Computed values

compound	theory	remark	result
tetragonal TbPO4(110) with a cubic Ag(111) overlayer	r2SCAN+rVV10 with HSE06 band edges	this method failed a lab check: a barrier's change between two metals on one substrate; 4f levels left out	n-type Schottky barrier 3.29 eV; p-type Schottky barrier 4.62 eV
cubic GaAs(110) with a rhombohedral KNdTe2(10-14) overlayer	r2SCAN+rVV10 with HSE06 band edges	4f levels left out	Ev(KNdTe2) - Ev(GaAs) -0.251 eV; Ec(KNdTe2) - Ec(GaAs) 0.0325 eV
monoclinic TiS3(001) grown on cubic SrO(100)	r2SCAN+rVV10	-	W_sep 0.428 J/m²; shortest nearest-neighbor distance across the interface 3.31 Å; interface dipole potential 0.972 eV
hexagonal WS2(0001) grown on trigonal Mg3Sb2(01-11), lattice match 3	r2SCAN+rVV10	-	W_sep 0.176 J/m²; shortest nearest-neighbor distance across the interface 3.39 Å; interface dipole potential 0.198 eV
I4/mmm XeF2(101) on F-43m GaN(100), fit 2	r2SCAN+rVV10 with HSE06 band edges	-	Ev(XeF2) - Ev(GaN) -1.52 eV; Ec(XeF2) - Ec(GaN) -0.646 eV
R3c BiFeO3(11-20) on Pnma SrSnO3(001)	r2SCAN+rVV10 with HSE06 band edges	-	Ev(BiFeO3) - Ev(SrSnO3) 0.930 eV; Ec(BiFeO3) - Ec(SrSnO3) 0.736 eV
rhombohedral BaGeF6(01-12) grown on tetragonal La2Pd2O5(111)	r2SCAN+rVV10	-	W_sep 0.935 J/m²; shortest nearest-neighbor distance across the interface 2.14 Å; interface dipole potential 0.190 eV
Pnma NdRhO3(001) on Fd-3m Si(100), fit 2	r2SCAN+rVV10	-	W_sep 2.97 J/m²; shortest nearest-neighbor distance across the interface 1.67 Å; interface dipole potential -0.396 eV
cubic CsBr(110) grown on cubic Cu2O(110), lattice match 2	r2SCAN+rVV10	-	W_sep 0.792 J/m²; shortest nearest-neighbor distance across the interface 2.30 Å; interface dipole potential -1.43 eV
tetragonal InPS4(100) with a cubic SrHg(100) overlayer	r2SCAN+rVV10 with HSE06 band edges	this method failed a lab check: a barrier's change between two metals on one substrate	n-type Schottky barrier 1.35 eV; p-type Schottky barrier 2.12 eV
AlAs/In0.25Al0.25Ga0.5As heterojunction, strained to GaAs (001)	HSE06 + SOC	-	Ec(In0.25Al0.25Ga0.5As) - Ec(AlAs) -0.0551 eV; Ev(AlAs) - Ev(In0.25Al0.25Ga0.5As) -0.534 eV; calculated band gap of AlAs 1.97 eV; calculated band gap of In0.25Al0.25Ga0.5As 1.38 eV
R-3c Al2O3(0001) on F-43m GaAs(111)A, fit 2	r2SCAN+rVV10	-	W_sep 1.10 J/m²; shortest nearest-neighbor distance across the interface 2.16 Å; interface dipole potential -1.87 eV
Mo(110) deposited on baddeleyite-type HfO2(111)	r2SCAN+rVV10 with HSE06 band edges	-	n-type Schottky barrier 1.51 eV
Pbam Bi2Al4O9(100) on F-43m InP(110)	r2SCAN+rVV10 with HSE06 band edges	-	Ev(Bi2Al4O9) - Ev(InP) -1.39 eV; Ec(Bi2Al4O9) - Ec(InP) 1.09 eV
Lu3Si5 deposited on Ge(110)	r2SCAN	-	interfacial energy per unit area (γ_int) 0.0947 J/m²
tetragonal Cu2CdSnS4(103) with a cubic AlP(110) overlayer, lattice match 3	r2SCAN+rVV10 with HSE06 band edges	-	Ev(AlP) - Ev(Cu2CdSnS4) -0.131 eV; Ec(AlP) - Ec(Cu2CdSnS4) 1.06 eV